monoclinic SbAlCl6 (#12), under biaxial strain of +0.5% in the (010) plane | rev-vdW-DF2 | energy relative to the unstrained cell: -0.018 meV/atom | mean in-plane stress, positive in tension: 0.050 GPa
CsRbLi2Br4 (Imm2), +3.6% shear strain between [100] and [010] | vdW-DF-C09 | energy relative to the unstrained cell: 0.542 meV/atom | shear stress: 0.153 GPa
trigonal NbCr3Al2C2 (#156), under biaxial strain of -1% in the (0001) plane | PET-MAD-S 1.6 (machine-learned potential) | energy relative to the unstrained cell: 2.254 meV/atom | mean in-plane stress, positive in tension: -2.977 GPa
monoclinic Mg2Ge2P3As (#6), uniaxial strain ∥ [001]: -3%, transverse dimensions constant | SevenNet-0 (machine-learned potential) | energy relative to the unstrained cell: 4.971 meV/atom | uniaxial stress, positive in tension: -2.276 GPa
tetragonal FeNi9Zn2 (#123), under biaxial strain of -1% in the (001) plane | PET-OMat-S (machine-learned potential) | energy relative to the unstrained cell: 1.431 meV/atom | mean in-plane stress, positive in tension: -2.104 GPa
Be3Zn3S4Te2 (P3m1), -0.75% biaxial strain in the (0001) plane | PET-OMat-S (machine-learned potential) | energy relative to the unstrained cell: 1.030 meV/atom | mean in-plane stress, positive in tension: -1.109 GPa
trigonal GaAlPAs (#156), under biaxial strain of +1.5% in the (0001) plane | GFN1-xTB (tight binding) | energy relative to the unstrained cell: 4.318 meV/atom | mean in-plane stress, positive in tension: 2.035 GPa
tetragonal Sc5GeTe4 (#87), applied [100]–[001] shear of +3% | PET-MAD-S 1.6 (machine-learned potential) | energy relative to the unstrained cell: 1.803 meV/atom | shear stress: 0.774 GPa
monoclinic Ti8Si2C3N (#8), applied [001]–[010] shear of +1.5% | PET-OMat-S (machine-learned potential) | energy relative to the unstrained cell: 1.215 meV/atom | shear stress: 2.044 GPa
β-Ge3N4, under biaxial strain of +1% in the (11-20) plane | r²SCAN | energy relative to the unstrained cell: 2.600 meV/atom | mean in-plane stress, positive in tension: 3.527 GPa
monoclinic MnNi10 (#12), uniaxial [010] strain of +1.2% | MEAM (force field) | energy relative to the unstrained cell: 0.713 meV/atom | uniaxial stress, positive in tension: 1.742 GPa
monoclinic Nb4Co3Ni3Cu2 (#6), under biaxial strain of -1.6% in the (001) plane | PET-MAD-S 1.6 (machine-learned potential) | energy relative to the unstrained cell: 7.318 meV/atom | mean in-plane stress, positive in tension: -5.723 GPa
monoclinic SnPt3S8 (#12), under biaxial strain of -1.2% in the (100) plane | r²SCAN+rVV10 | energy relative to the unstrained cell: 3.695 meV/atom | mean in-plane stress, positive in tension: -2.470 GPa
rhombohedral Mg2ZrTiO6 (#146), under biaxial strain of -1.2% in the (11-20) plane | r²SCAN | energy relative to the unstrained cell: 3.336 meV/atom | mean in-plane stress, positive in tension: -3.876 GPa
tetragonal MgTaAu6 (#123), under biaxial strain of -2.4% in the (100) plane | PET-MAD-S 1.6 (machine-learned potential) | energy relative to the unstrained cell: 5.785 meV/atom | mean in-plane stress, positive in tension: -2.284 GPa
orthorhombic NiZn2O4 (#74), biaxially strained by -2.25% in the (010) plane, cell otherwise fixed | r²SCAN (remark: doubtful) | energy relative to the unstrained cell: 14.43 meV/atom